Crystal & Space group & Case & Method & Remark & Result \\
\hline
diamond-cubic Ge & Fd-3m & interstitial Si, charge +2, no free-carrier scattering, 1e20 defects/cm³ & r²SCAN + T-matrix and Boltzmann transport & this method missed its lab check on dopants that give free carriers & lattice thermal conductivity at 300 K (with only the defect's force-constant change, as if it had no mass) 43.0 W/(m K) \\
O vacancy with added 2 F near the interface of Al2O3 on GaN(0001) & - & 0.8 Å into amorphous Al$_{2}$O$_{3}$ from interface 1 (Ga face, (0001), of GaN) & HSE06 & one site in one model; not checked against measurements & binding energy (positive if bound) relative to 2 separate atoms of interstitial F 5.2 Å into the amorphous Al2O3 (Fermi level at the CBM of GaN) -0.31 eV \\
reaction Ru(EtCp)(dmpd)* → Ru(CH3C(CH)CHC(CH2)CH3)(EtCp)* + H* on Ru(0001) precovered with 3.8 NH per nm² & - & 1.59 nm² cell, dmpd: 2,4-dimethylpentadienyl & RPBE//rev-vdW-DF2 & the reactant is unbound in this method, so this means little & activation barrier from the adsorbed reactant 1.49 eV \\
rock-salt MgO with 3 Be for Mg in 16 formula units & - & one quasi-random cell, stress-free, space group P1 & r²SCAN+rVV10 & not checked against measurements & mean bond length of Mg 2.081 Å; shortest bond of Mg 1.966 Å; effective coordination number of Mg 5.8; largest displacement of Mg from its ideal site 0.16 Å; mean bond length of Be 1.610 Å; shortest bond of Be 1.559 Å \\
clean Si(001)-2×1 & - & reaction SiH2Cl2(g) → SiHCl2* + H* (dissociative adsorption) at the two atoms of one dimer (bare Si and bare Si), 2.36 nm² cell & r²SCAN+rVV10 & - & Si-Si distance at the transition state (a bond that the reaction forms) 2.86 Å; H-Si distance at the transition state (a bond that the reaction forms) 1.66 Å; Si-H distance at the transition state (a bond that the reaction breaks) 1.62 Å; lower bound on the transition state's imaginary frequency 82 cm-1 \\
removal of PH$_{3}$ from gaseous Fe(CO)$_{3}$(PH$_{3}$) to leave Fe(CO)$_{3}$ & - & - & ωB97M-V//ωB97X-D3(BJ) & not checked against measurements; a ground state's spin is unsure & bond dissociation energy at 0 K 1.16 eV \\
the gas-phase insertion BCl3 + SiF2 → BCl2SiClF2 & - & - & transition-state theory with Eckart tunneling on r²SCAN-D4//ωB97X-D3(BJ) & the same calculation in ωB97M-V missed its lab check on rates; may be far slower at low pressure & log10 of the rate constant in cm³ molecule⁻¹ s⁻¹ (100 °C, high-pressure limit) -14.4; log10 of the rate constant in cm³ molecule⁻¹ s⁻¹ (200 °C, high-pressure limit) -14.3; log10 of the rate constant in cm³ molecule⁻¹ s⁻¹ (300 °C, high-pressure limit) -14.2; log10 of the rate constant in cm³ molecule⁻¹ s⁻¹ (400 °C, high-pressure limit) -14.1 \\
splitting of the Si–O linkage of Si(NH$_{2}$)(OH)$_{2}$-OSiH$_{3}$ (a molecular model of silicon oxynitride) by the F⁻ anion in aqueous media & - & with 3 extra explicit water molecules and 1 M etchant, via an associative route & r²SCAN-D4/SMD//B3LYP-D4 & this method missed its lab check & Gibbs energy barrier at 25 °C (largest rise from the reactants or any minimum reached first) 49.9 kJ/mol; log10 of the Eyring rate per bond in s⁻¹ (25 °C, 1 mol/L of etchant) 4.0 \\